1. trigonal CrNbHfN3 (P3m1): r2SCAN (remark: not the ground state) net magnetic moment μ 0.00 μB per atom